First-principles data

compound	system	functional	remark	shortest edge of the pseudocubic cell [Å]	middle edge of the pseudocubic cell [Å]	longest edge of the pseudocubic cell [Å]
Hf₀.₅Zr₀.₅O₂:Y,Ti (P21/c monoclinic), Y on 6.25% and Ti on 3.12% of cation sites, compensating vacancies on 1.56% of O sites	σ = 0, single SQS configuration, Zr₁₅Hf₁₄Y₂TiO₆₃	r²SCAN+rVV10	not checked against measurements	5.139	5.209	5.283
monoclinic (P21/c) ZrO2 with Sn on 3.12% of the cation sites and uncompensated vacancies on 1.56% of the O sites	stress-free, one quasi-random Zr31SnO63 cell	hybrid DFT (HSE06)	not checked against measurements	5.139	5.206	5.323
Hf₀.₅Zr₀.₅O₂ + 12.5 at.% Sc (cation basis), orthorhombic Pbca, antipolar, with 3.12% of O sites empty to balance the dopant charge	σ = 0, single SQS configuration, Hf₁₄Zr₁₄Sc₄O₆₂	DFT-LDA	not checked against measurements	4.979	5.042	5.149
antipolar orthorhombic (Pbca) ZrO2 with Y on 3.12% of the cation sites and Nb on 3.12% of the cation sites	stress-free, one quasi-random Zr30YNbO64 cell	DFT (r2SCAN)	not checked against measurements	5.049	5.102	5.271